* substitutional N on the O site near the a-SiO2/a-InGaZnO4 interface, model 2, 3.5 angstroms inside the InGaZnO4 (amorphous) from interface 1: HSE06 (remark: one site in one model; shallow levels aren't counted; the defect moves or rebonds away from this site; includes a wider rearrangement of the stack) stable charge with the Fermi level at the VBM of amorphous InGaZnO4 7 e
* Al_Ga near the a-HfO2/a-InGaZnO4 interface, 2.9 angstroms inside the InGaZnO4 (amorphous) from interface 1: HISS (remark: one site in one model; shallow levels aren't counted) stable charge with the Fermi level at the VBM of amorphous InGaZnO4 2 e, stable charge with the Fermi level at the CBM of amorphous InGaZnO4 0.00 e